DFT results

According to PBEsol, a FeB-type TiSi(100) slab (#62) (6.4 Å thick film) (remark: doubtful: it includes the strain energy of another functional's geometry) has a surface energy of 2.74 J/m².